the elementary step TaNI2* → TaNI* + I* on the N-terminated (10-11) surface of ε-phase TaN was studied in rev-vdW-DF2 (remark: an earlier saddle may be higher), where its stretched Ta-I bond length in the TS geometry (bond breaking) equals 3.95 angstrom, its magnitude of the TS imaginary frequency with the slab atoms held fixed equals 12 cm^-1, its q_ads(TS), net Bader charge equals -0.45 e and its zero-point energy correction to the forward activation energy equals 0.00 eV.